Simulation summary

- ordered Mg0.5Hg0.5O(11-20) surface (P3m1), 5.1 Å film: DFT (PBE) calculated bandgap 1.58 eV
- YScN2 (C2/m): DFT (PBEsol) lattice parameter along the a axis 10.95 Å, unit-cell edge length b 3.305 Å, length of lattice vector c 5.740 Å, conventional unit cell angle β 100.1 degrees